{"compound": "KNa2Au3BiSb", "space_group": "R3m", "method": "PET-OMat-S+D3(BJ) (machine-learned potential)", "bulk modulus K [GPa]": 32}
{"compound": "V10AgAu", "space_group": "C2/m", "method": "PBEsol", "bulk modulus K [GPa]": 196}
{"compound": "tetragonal CaRuCuSi₂", "space_group": "No. 119", "method": "PBEsol", "bulk modulus K [GPa]": 119}
{"compound": "KSbS2", "space_group": "P-3m1", "method": "HISS", "bulk modulus K [GPa]": 45}
{"compound": "tetragonal Ti₂PtRhCu₂Al₂", "space_group": "No. 115", "method": "PBEsol", "bulk modulus K [GPa]": 179}
{"compound": "orthorhombic Sr₂MgBi₂", "space_group": "No. 36", "method": "PET-MAD-S 1.6 (machine-learned potential)", "bulk modulus K [GPa]": 27}
{"compound": "TiMoS3Se", "space_group": "P3m1", "method": "HSE06+D3(BJ)", "bulk modulus K [GPa]": 63}
{"compound": "monoclinic AuAlS₂", "space_group": "No. 5", "method": "PET-OMAD-S (machine-learned potential)", "bulk modulus K [GPa]": 33}
{"compound": "cubic ordered Cs₀.₇₅K₀.₂₅H", "space_group": "No. 221", "method": "PET-OMAD-S (machine-learned potential)", "bulk modulus K [GPa]": 13}
{"compound": "cubic Hf₃TiRh₄Bi₄", "space_group": "No. 215", "method": "PET-OMat-S (machine-learned potential)", "bulk modulus K [GPa]": 136}
{"compound": "orthorhombic Ba₃La", "space_group": "No. 25", "method": "PET-OMAD-S (machine-learned potential)", "bulk modulus K [GPa]": 11}
{"compound": "Hf2Nb2CN3", "space_group": "Pmmm", "method": "PBEsol", "bulk modulus K [GPa]": 294}
{"compound": "LaYAl2", "space_group": "P4/mmm", "method": "PET-OMat-S (machine-learned potential)", "bulk modulus K [GPa]": 56}
{"compound": "tetragonal HfZrLiZn", "space_group": "No. 99", "method": "PET-OMat-S (machine-learned potential)", "bulk modulus K [GPa]": 78}
{"compound": "trigonal RaInO₆I", "space_group": "No. 149", "method": "LDA", "bulk modulus K [GPa]": 90}
{"compound": "trigonal BaOs₂O₆", "space_group": "No. 162", "method": "HSE06", "bulk modulus K [GPa]": 103}
{"compound": "monoclinic CsSnF₂Br", "space_group": "No. 8", "method": "PBEsol", "bulk modulus K [GPa]": 10}
{"compound": "tetragonal MgCdPb₂Sb₄", "space_group": "No. 82", "method": "SevenNet-l3i5 (machine-learned potential)", "bulk modulus K [GPa]": 30}
{"compound": "rhombohedral Ca₂Au₃Si", "space_group": "No. 166", "method": "PBEsol", "bulk modulus K [GPa]": 94}
{"compound": "orthorhombic ordered EuSe₀.₅Te₀.₅", "space_group": "No. 59", "method": "PBEsol", "bulk modulus K [GPa]": 44}
{"compound": "RhZn2In", "space_group": "I-4m2", "method": "MACE-MPA-0 (machine-learned potential)", "bulk modulus K [GPa]": 113}
{"compound": "monoclinic Ca₆SeTe₂S₃", "space_group": "No. 5", "method": "PET-OMAD-S (machine-learned potential)", "bulk modulus K [GPa]": 49}
{"compound": "rhombohedral Mo₂InC", "space_group": "No. 160", "method": "PBEsol", "bulk modulus K [GPa]": 189}
{"compound": "triclinic Mg₂ZnCd₃Se₆", "space_group": "No. 1", "method": "PET-OMat-S (machine-learned potential)", "bulk modulus K [GPa]": 45}